First-principles data

Crystal, Symmetry, Method, Remark, Result
CsTl5Br6, C2/m, r2SCAN+rVV10, -, electron mass (at 13° from c) 0.41 m_e; electron mass (along b) 0.48 m_e; electron mass (at 13° from the normal to the bc plane) 0.55 m_e
TeAt₃, C2/m, r2SCAN+rVV10 shifted to the HSE06 gap, -, theoretical onset above band gap 0.30 eV; onset of direct absorption at 10 per μm 2.03 eV; efficiency of an ideal solar cell 0.5 μm thick by direct absorption 21.7 %
Sr₈AuGa₂, C2/m, r2SCAN meta-GGA, -, elastic constant (C44) 15.5 GPa; elastic constant (C55) 8.2 GPa; elastic constant (C66) 17.9 GPa; elastic constant (C15) -4.2 GPa; elastic constant (C25) 0.2 GPa; elastic constant (C35) -2.8 GPa
Sr₂Al₃Si₄, Cmce, r2SCAN meta-GGA, -, mean Bader charge (Sr) 1.30 e; mean Bader charge (Al) 1.45 e; mean Bader charge (Si) -1.74 e
LiBi2PtO6, P21/c, r2SCAN meta-GGA, -, "electrons per atom (filled shells, Bi 6s) 1.7; band centre from the Fermi level (filled shells, Bi 6s) -8.80 eV; electrons per atom (filled shells, Bi 6p) 1.3; band centre from the Fermi level (filled shells, Bi 6p) -4.17 eV; electrons per atom (filled shells, Pt 5d) 7.5; band centre from the Fermi level (filled shells, Pt 5d) -4.39 eV"
Ca₄PdAg₃, P4/mmm, r2SCAN meta-GGA, -, formation energy -0.38 eV per atom
Zr₂MnFe₃, P6₃/mmc, r2SCAN meta-GGA, -, shear modulus 78.7 GPa; Young's modulus 196 GPa; Poisson ratio 0.25; density 7.34 g/cm³; hydrostatic bulk modulus 128 GPa; universal anisotropy index 0.10
Sr2Ni4BiSb3, P-4m2, r2SCAN meta-GGA, -, formation energy -0.51 eV per atom
Y₃Ga₄Al₇, C2/m, r2SCAN meta-GGA, -, interband ε2 (3 eV) 21; interband ε2 (5 eV) 6.4
HfZr₃Cu₄, Cm, r2SCAN meta-GGA, -, "electrons per atom (filled shells, Hf 5d) 3.2; band centre from the Fermi level (filled shells, Hf 5d) -2.01 eV; electrons per atom (filled shells, Zr 4d) 3.2; band centre from the Fermi level (filled shells, Zr 4d) -1.87 eV; electrons per atom (filled shells, Cu 3d) 9.6; band centre from the Fermi level (filled shells, Cu 3d) -3.66 eV"
La₂VN₃, Immm, r2SCAN meta-GGA, -, volume 15.3 Å³ per atom
K₄NdAc₃S₈, R-3m, HSE06 hybrid DFT, 4f levels left out, theoretical band gap 3.53 eV